Simulation summary

| crystal | space group | method | Young's modulus of elasticity [GPa] |
|---|---|---|---|
| Li4Sc3Zr7Ir8Cu3Sn6Sb4 | Pm | r²SCAN | 175 |
| FeSi22O44(PO4) | P1 | r²SCAN | 91 |
| Ca3Gd9Al13Si7O44N4 | C2 | r²SCAN | 273 |
| GdAl23GeSi5O48 | Pm | r²SCAN | 278 |
| Rb2Y3BO4N2 | R-3m | r²SCAN | 113 |
| ordered Cs0.5Na0.5Sn0.25Si2.75As2.5P0.5 | Pm | r²SCAN | 45 |
| Mg2CoNiIr2 | Ama2 | r²SCAN | 178 |
| ordered Zn2In1.5Ga1.5As3Te2 | P1 | r²SCAN+rVV10 | 80 |
| Mg2FeTi3N6 | C2/m | r²SCAN | 397 |
| ordered BaGe1.5Si0.5 | Pnma | r²SCAN+rVV10 | 52 |